Computed values

Compound & System & Theory & Remark & Result \\
\hline
one sulfur atom incorporated substitutionally on the titanium sublattice 4.5 Å beneath the C49-TiSi2(021) surface terminated by silicon & axes a < c < b, S relaxes off the site & rev-vdW-DF2 & the real surface would probably be partly covered by its own adatoms; metastable, as a structure with a displaced host atom lies lower & z(S) − z(top atoms of clean surface) -3.27 Å; S displacement from the ideal lattice site 1.22 Å; distance between S and the closest Si atom 2.36 Å; distance between S and the closest Ti atom 2.79 Å; Bader net atomic charge Q(S) -1.21 e; max. host atom displacement 0.83 Å \\
interstitial sulfur in the subsurface region of stepped Ir(211) & 1.4 S atoms/nm², most stable site up to 2.15 Å deep & rev-vdW-DF2 & a host atom moved far off its site & z(S) − z(top atoms of clean surface) -1.42 Å; distance between S and the closest Ir atom 2.19 Å; Bader net atomic charge Q(S) -0.09 e \\
S adsorbed on Al-terminated Al3Ti(110) & 1.4 S atoms/nm², most stable site & rev-vdW-DF2 & - & z(S) − z(top atoms of clean surface) 1.25 Å; distance between S and the closest Al atom 2.25 Å; distance between S and the closest Ti atom 2.63 Å; Bader net atomic charge Q(S) -1.44 e \\
sulfur interstitial in the subsurface region of Mo3Si(110) (Si-terminated) & 1.5 S atoms/nm², most stable site 2.15 to 4.3 Å deep & rev-vdW-DF2 & metastable, as a structure with a displaced host atom lies over 1 eV lower & z(S) − z(top atoms of clean surface) -3.96 Å; distance between S and the closest Si atom 2.02 Å; distance between S and the closest Mo atom 2.25 Å; Bader net atomic charge Q(S) -1.36 e \\
transition state for S diffusion into Si-terminated NiSi2(111) & 2.0 S atoms/nm², between its most stable site up to 2.58 Å deep and that 2.58 to 5.16 Å deep & rev-vdW-DF2 & a whole plane shifted sideways, so it may depend on the slab's size & z(S) − z(top atoms of clean surface) -3.66 Å; distance between S and the closest Ni atom 2.08 Å; distance between S and the closest Si atom 2.10 Å; Bader net atomic charge Q(S) -1.25 e \\